| crystal | symmetry | system | theory | remark | result |
|---|---|---|---|---|---|
| Zn2SnO4 | P4122 | interstitial Ti | DFT (r2SCAN) | the guest may have taken a host atom's site | Bader charge of the Ti atom (defect charge +4) 2.35 e |
| Al$_7$BN$_8$ | Cm, #8 | titanium in an interstitial position, alloy with an ordered atomic arrangement | DFT (r2SCAN) | the guest may have taken a host atom's site | Bader charge of the Ti atom (defect charge +2) 1.94 e; Bader charge of the Ti atom (defect charge +1) 1.71 e |